Computed values

[rev-vdW-DF2 with spin-orbit coupling] a parallel bilayer of MoS2 in AbA BcB stacking, at +1% biaxial strain, sites lettered from the bottom, anions in capitals (remark: not checked against measurements): valence band splitting at the K point (top two bands) = 72 meV, mean on-site electrostatic potential of the top layer with respect to that of the bottom layer = -64.8 mV